Computed values

Within r2SCAN+rVV10, Sc2Ge4InGaTe10 [P3m1] (remark: doubtful: the cell and its end members may not have kept one structure) is found to have an alloy formation enthalpy from the P3m1 parent compounds ScGe$_2$InTe$_5$ and ScGe$_2$GaTe$_5$ of 1.784 meV atom⁻¹.